First-principles data

orthorhombic Fe2Ni (Cmcm)
functional: PBEsol+DMFT
maximum PM-phase persistent d-shell moment: 1.688 μB
largest instantaneous d-shell magnetic moment: 2.324 μB
effective mass enhancement: 3.588

corundum-type V2O3, under 6 GPa pressure
functional: PBEsol+DMFT
maximum PM-phase persistent d-shell moment: 1.550 μB
largest instantaneous d-shell magnetic moment: 2.037 μB
effective mass enhancement: 4.521

Fe2Ga3 (P-3m1)
functional: PBEsol+DMFT
maximum PM-phase persistent d-shell moment: 1.132 μB
largest instantaneous d-shell magnetic moment: 1.994 μB
effective mass enhancement: 2.622

CrCo2Ge Heusler alloy
functional: PBEsol+DMFT
maximum PM-phase persistent d-shell moment: 2.842 μB
largest instantaneous d-shell magnetic moment: 3.224 μB

Mg3ZnV2O8 (R-3m)
functional: PBEsol+DMFT
maximum PM-phase persistent d-shell moment: 0.978 μB
largest instantaneous d-shell magnetic moment: 1.534 μB

Ni3Si (Fm-3m)
functional: PBEsol+DMFT
maximum PM-phase persistent d-shell moment: 0.109 μB
largest instantaneous d-shell magnetic moment: 0.996 μB
effective mass enhancement: 1.412

cubic Nb6GeSb (Pm-3)
functional: PBEsol+DMFT
maximum PM-phase persistent d-shell moment: 0.129 μB
largest instantaneous d-shell magnetic moment: 1.736 μB
effective mass enhancement: 1.115

W2Ru7Co (P3m1), +6.75% shear strain between [1-100] and [0001]
functional: PBEsol+DMFT
maximum PM-phase persistent d-shell moment: 0.357 μB
largest instantaneous d-shell magnetic moment: 1.579 μB
effective mass enhancement: 1.260

tetragonal Co3Pd5 (P4/mmm)
functional: PBEsol+DMFT
maximum PM-phase persistent d-shell moment: 1.853 μB
largest instantaneous d-shell magnetic moment: 1.983 μB

L10 FeNi (P4/mmm)
functional: PBEsol+DMFT
maximum PM-phase persistent d-shell moment: 2.058 μB
largest instantaneous d-shell magnetic moment: 2.490 μB

tetragonal VTaMoMn (P42/mmc)
functional: PBEsol+DMFT
maximum PM-phase persistent d-shell moment: 0.299 μB
largest instantaneous d-shell magnetic moment: 2.014 μB
effective mass enhancement: 1.267

Ru6CoIr (Pm-3)
functional: PBEsol+DMFT
maximum PM-phase persistent d-shell moment: 0.649 μB
largest instantaneous d-shell magnetic moment: 1.630 μB
effective mass enhancement: 1.468

tetragonal Hf7Mo (P4/mmm)
functional: PBEsol+DMFT
maximum PM-phase persistent d-shell moment: 0.186 μB
largest instantaneous d-shell magnetic moment: 1.732 μB
effective mass enhancement: 1.021

tetragonal Ca2Ni2O5 (P4/mmm), (110) in-plane biaxial strain of +3.6%
functional: PBEsol+DMFT
maximum PM-phase persistent d-shell moment: 0.563 μB
largest instantaneous d-shell magnetic moment: 1.368 μB

orthorhombic MnB4 (Pnnm), uniaxial strain ε = +0.75% along [001]
functional: PBEsol+DMFT
maximum PM-phase persistent d-shell moment: 0.440 μB
largest instantaneous d-shell magnetic moment: 1.791 μB
effective mass enhancement: 1.896

CrB-type VB (Cmcm)
functional: PBEsol+DMFT
maximum PM-phase persistent d-shell moment: 0.073 μB
largest instantaneous d-shell magnetic moment: 1.765 μB
effective mass enhancement: 1.179

orthorhombic FeSbP (Pmn21), constrained to the RuSbP lattice
functional: PBEsol+DMFT
maximum PM-phase persistent d-shell moment: 0.731 μB
largest instantaneous d-shell magnetic moment: 1.815 μB
effective mass enhancement: 1.956

hexagonal La3CoGa5 (P-62m)
functional: PBEsol+DMFT
maximum PM-phase persistent d-shell moment: 0.218 μB
largest instantaneous d-shell magnetic moment: 1.477 μB
effective mass enhancement: 1.135

epsilon-Ti2N (P42/mnm)
functional: PBEsol+DMFT
maximum PM-phase persistent d-shell moment: 0.088 μB
largest instantaneous d-shell magnetic moment: 1.562 μB
effective mass enhancement: 1.186

tetragonal Cr2Co3Cu (P4/mmm), constrained to the Cr2Rh3Cu lattice
functional: PBEsol+DMFT
maximum PM-phase persistent d-shell moment: 0.848 μB
largest instantaneous d-shell magnetic moment: 2.329 μB
effective mass enhancement: 1.919

tetragonal Fe4Al3Ge (P4/mmm)
functional: PBEsol+DMFT
maximum PM-phase persistent d-shell moment: 0.544 μB
largest instantaneous d-shell magnetic moment: 1.707 μB
effective mass enhancement: 1.603

rhombohedral Zr2Mo2CrC5 (R3m), uniaxial strain ε = -2% along [0001]
functional: PBEsol+DMFT
maximum PM-phase persistent d-shell moment: 1.419 μB
largest instantaneous d-shell magnetic moment: 2.296 μB

rhombohedral Ru2RhNi2Ga5 (R-3m)
functional: PBEsol+DMFT
maximum PM-phase persistent d-shell moment: 0.079 μB
largest instantaneous d-shell magnetic moment: 1.432 μB
effective mass enhancement: 1.193

tetragonal Mn5Tl2Al (I4/mmm)
functional: PBEsol+DMFT
remark: not the ground state
maximum PM-phase persistent d-shell moment: 2.783 μB
largest instantaneous d-shell magnetic moment: 3.143 μB